{"compound": "a-SiO2 (4.1 OH/nm²)", "system": "reaction O-H* + HfCl4 → O-HfCl3* + HCl at a full inhibitor layer of tris(dimethylamino)(methyl)silane (bound by SiMe(NMe2)3 + H* → SiC5H15N2* + C2H7N; 1.4 per nm²), less one molecule per cell,, 1.45 nm² surface unit cell, gas-phase pressure of 10 Pa", "method": "transition-state theory on rev-vdW-DF2//r2SCAN+rVV10", "remark": "not checked against measurements; one patch of a glass that a learned potential made; the slab has a lower form; with estimated vibrations", "Arrhenius activation energy of the reaction from the adsorbed state (250 °C) [eV]": 0.58, "log10 of the rate constant of the reaction from the adsorbed state in s⁻¹ (250 °C)": 7.5, "log10 of the reverse rate constant in s⁻¹ (250 °C)": 9.7, "Arrhenius activation energy of desorption of the gaseous product (250 °C) [eV]": 0.34, "log10 of the rate constant of desorption of the gaseous product in s⁻¹ (250 °C)": 12.4, "log10 of the reaction probability per collision (250 °C)": 0.0}